SOGGA gives CoPd3Si8 (space group Cmmm) an E_f of -0.42 eV per atom.
DFT (PBEsol) predicts that Pb4Ge2S3Se3 (space group C2/m) has an E_f of -0.42 eV per atom.
MS1 gives chalcopyrite ZnSnAs2 an E_f of -0.18 eV per atom. Experiment gives it a formation enthalpy of -58.6 kJ/mol, or -0.152 eV/atom.
hybrid DFT (HSE06) predicts that Zr2TiPdSi4 (space group Pm) (remark: doubtful: it includes the strain energy of another functional's geometry) has an E_f of -0.72 eV per atom.
DFT (LDA) gives Ba2LaTaO6 (space group C2/m) an E_f of -3.50 eV per atom.
HSE06+D3(BJ) gives AuAlS2 (space group R-3m) (remark: doubtful: it includes the strain energy of another functional's geometry) an E_f of -0.91 eV per atom.
SCAN predicts that Al3PAs2 (space group P3m1) (remark: doubtful: it includes the strain energy of another functional's geometry) has an E_f of -0.65 eV per atom.
rVV10 gives Zr2SSeTe2 (space group R3m) an E_f of -1.05 eV per atom.
PET-OMAD-S (machine-learned potential) gives chalcopyrite CdSiAs2 (space group I-42d) an E_f of -0.10 eV per atom. Measurements on it find a formation enthalpy of -0.193 eV/atom.
DFT (r2SCAN) predicts that SrLaAgCu (space group F-43m) has an E_f of -0.12 eV per atom.
DFT (r2SCAN) gives Ru2Ga2Ge (space group P-3m1) an E_f of -0.21 eV per atom.
BEEF-vdW gives C2HgN2Se2 (space group P21/c) an E_f of 0.32 eV per atom.
rev-vdW-DF2 gives HfTeH2 (space group R-3m) an E_f of -0.61 eV per atom.
DFT (r2SCAN) predicts that Ru4TiO8 (space group C2/m) has an E_f of -1.30 eV per atom.
DFT (LDA) gives SrBaNBr (space group R-3m) an E_f of -1.80 eV per atom.
BEEF-vdW predicts that TiPtZnIn (space group F-43m) has an E_f of -0.37 eV per atom.
DFT (PBEsol) predicts that RuIr3 (space group Pmmm) has an E_f of -0.02 eV per atom.
hybrid DFT (HSE06) predicts that MgCu2-type BaPt2 (remark: doubtful: it includes the strain energy of another functional's geometry) has an E_f of -0.88 eV per atom.
rVV10 gives Ti2Bi5Se12 (space group C2/m) (remark: doubtful: it includes the strain energy of another functional's geometry) an E_f of -0.48 eV per atom.
DFT (PBEsol) gives Sn2GePb9 (space group P3m1) an E_f of 0.31 eV per atom.
hybrid DFT (HSE06) gives PdNiGeSi (space group Pmc21) an E_f of -0.49 eV per atom.
hybrid DFT (HSE06) predicts that RaGa2H6 (space group R3m) (remark: doubtful: it includes the strain energy of another functional's geometry) has an E_f of -0.11 eV per atom.
DFT (PBEsol) predicts that Sc2Al2BiSb (space group I4mm) has an E_f of -0.48 eV per atom.
r2SCAN+rVV10 predicts that MoPt3 (space group I4/mmm) has an E_f of -0.29 eV per atom.
hybrid DFT (HSE06) predicts that Ta4Nb3W (space group P4/mmm) (remark: doubtful: it includes the strain energy of another functional's geometry) has an E_f of -0.02 eV per atom.
r2SCAN+SOC gives InAl3N2As2 (space group P3m1) an E_f of -0.50 eV per atom.
PET-OMat-S (machine-learned potential) gives NaAgSeTe2 (space group C2/c) an E_f of -0.28 eV per atom.
r2SCAN+SOC gives BaIrZn3 (space group I4mm) an E_f of -0.21 eV per atom.
hybrid DFT (HSE06) predicts that Hf3TaN (space group Pm-3m) (remark: doubtful: it includes the strain energy of another functional's geometry) has an E_f of -0.77 eV per atom.
DFT (PBEsol) predicts that K2CaGe2S4 (space group C2/m) has an E_f of -1.08 eV per atom.
TM predicts that V2O2IBr3 (space group P1) (remark: doubtful: it includes the strain energy of another functional's geometry) has an E_f of -1.53 eV per atom.
hybrid DFT (HSE06) predicts that Ba4P2O (space group Cmce) has an E_f of -1.57 eV per atom.